Calculated properties

With DFT-r2SCAN, we obtain for substitutional N on the P site adjacent to the H interstitial in zinc-blende InP [F4̄3m] (charge +1, C3v symmetry, local vibrational mode: the highest of 4, mainly a stretch of N-H) a fractional contribution of the defect's hydrogen atom to the kinetic energy of the mode of 0.94, a fractional contribution of the defect's nitrogen atom to the kinetic energy of the mode of 0.06 and an angle between ⟨111⟩ and the displacement of the defect H atom of 0 degrees.

Calculations on B on Ga's site next to interstitial F in wurtzite GaN [P63mc] (charge 0, C1 but nearly Cs symmetry, local vibrational mode: the 3rd highest of 7) with DFT-r2SCAN (remark: may lie within the host's longitudinal optical band) yield a fractional contribution of the defect's boron atom to the kinetic energy of the mode of 0.38, a modal KE fraction (N neighbour, 1.63 Å from defect B) of 0.28, a KE(N)/KE(mode) for N at 1.62 Å from defect B (higher ratio of 2 such atoms) of 0.04, a KE(N)/KE(mode) for N at 1.62 Å from defect B (lower ratio of 2 such atoms) of 0.04 and an angle of the mode eigenvector to the crystallographic c axis at the defect's boron atom of 87 degrees.